DFT results

When Ti$_{10}$C$_9$Bi in P3m1, No. 156 is calculated with r²SCAN, the ΔE$_f$ is -0.89 eV per atom.
We ran r²SCAN on HfZr2CTe in Pnma and found that its ΔE$_f$ is -0.72 eV per atom.
We ran HSE on ZnO in I-43m, No. 217 and found that its ΔE$_f$ is -1.42 eV per atom. In experiments on ZnO (P63mc), the formation enthalpy is -350.46 kJ/mol (single crystal, 298.15 K, calorimetry).
We ran r²SCAN on Hf$_3$Ge$_2$N$_2$ in P-3m1, No. 164 and found that its ΔE$_f$ is -1.13 eV per atom.